First-principles data

| crystal | space group | system | functional | remark | result |
|---|---|---|---|---|---|
| slab model of the monoclinic ZrO$_{2}$ (110) surface (P21/c, free-standing, 3 cation layers) | - | nothing adsorbed on either face | r2SCAN+rVV10 | not checked against measurements | avg. O bond length (O CN = 2, lower-E$_{vac}$ side) 2.03 Å; mean Bader partial charge of O with cation coordination number 2 at the lower-vacuum-level termination -1.26 e; avg. O bond length (O CN = 3, lower-E$_{vac}$ side) 2.20 Å; mean Bader partial charge of O with cation coordination number 3 at the lower-vacuum-level termination -1.35 e |
| bare amorphous InGaZnO$_{4}$ substrate | - | N atom (bonded to 2 C and Si, and to Zn of the surface) of intact adsorbed SiH3(NMe2), areal coverage of 0.86 per square nanometer | r2SCAN+rVV10 | one small patch, and a learned potential made the glass; at best metastable, as a reacted form is lower | distance from N to its nearest bonded C neighbour 1.47 Å; length of the longest nitrogen–carbon bond 1.48 Å; d(N–Si) 1.93 Å; interatomic distance of the N-Zn bond (adsorbate to substrate) 2.00 Å; height relative to the topmost heavy atom of the surface before adsorption 0.4 Å |
| SiH$_{3}$SiH$_{2}$SiH$_{2}$* → SiH$_{2}$SiH$_{2}$* + SiH$_{3}$* on Si-terminated NbSi$_{2}$(10$\bar{1}$2) | - | - | harmonic transition-state theory on optB88-vdW//rev-vdW-DF2 | the same calculation in rev-vdW-DF2 missed its lab check on barriers; an adsorbate has partly split | log10 of the reverse rate coefficient in s⁻¹ per surface site at 300 °C, for unit coverages of the reacting species 2.6 |
| CoAl | Pm$\bar{3}$m | sulfur interstitial migration, rate-limiting transition state for 3D diffusion, S with 2 Co and 3 Al neighbors | r2SCAN meta-GGA | run without spin, though r2SCAN would give the crystal moments | shortest sulfur-cobalt distance 1.95 Å; shortest sulfur-aluminum distance 2.02 Å; shortest distance from S to any Al site of the undistorted host lattice 1.38 Å; S jump distance 1.27 Å |
| OH-terminated amorphous Al$_{2}$O$_{3}$ (7.2 OH nm⁻²) | - | reaction O-[C3H9Si]* + HfCl4 → O-HfCl3* + [C3H9Si]Cl at a full inhibitor layer of (dimethylamino)trimethylsilane (bound by SiMe3(NMe2) + H* → SiC3H9* + C2H7N; 2.7 per nm²), less one molecule per cell,, 1.11 nm² slab cell, gas phase at 10 Pa | transition-state theory on HSE06-D3(BJ)//r2SCAN+rVV10 | not checked against measurements; one patch of a glass that a learned potential made; the slab has a lower form; with estimated vibrations | log10(r$_{net}$ / s⁻¹) per site at 150 °C, competing reactions neglected -9.5; log10(r$_{net}$ / s⁻¹) per site at 250 °C, competing reactions neglected -5.2; log10(r$_{net}$ / s⁻¹) per site at 350 °C, competing reactions neglected -2.2 |
| Si(100)-(2×1):Br with Br–Si–Si–Br dimers | - | surface Si atom (bonded to 4 Si; 3.3 Å below the surface's top heavy atom; one of 8 alike) | PBEsol ΔSCF on r2SCAN+rVV10 geometries | its lab check passed, but had no case like this | Si 2p3/2 ionization potential (IP, relative to vacuum, aligned to one experimental line) 104.69 eV; E$_{B}$(Si 2p3/2) − E$_{B}$(substrate Si 2p3/2) -0.07 eV |
| OH-terminated amorphous HfO$_{2}$ (6.7 OH nm⁻²) | - | reaction O-[C6H11]* + MoCl5 → O-MoCl4* + [C6H11]Cl at a full inhibitor layer of 3-hexyne (bound by hexyne + H* → C6H11*; 2.5 per nm²), less one molecule per cell,, 1.19 nm² slab cell, gas phase at 10 Pa | transition-state theory on rev-vdW-DF2//r2SCAN+rVV10 | not checked against measurements; one patch of a glass that a learned potential made; with estimated vibrations | log10(k/s⁻¹) from the adsorbed state at 400 °C 1.5 |
| single Rh atom on suspended monolayer h-BN with a B monovacancy, 6% biaxial tension applied | - | adatom at its adsorption site, supercell with 71 sheet atoms | r2SCAN+rVV10 | - | HOMO energy relative to the vacuum level on the atom's side -5.50 eV; E$_{LUMO}$ vs. vacuum level on the side with the atom -3.49 eV |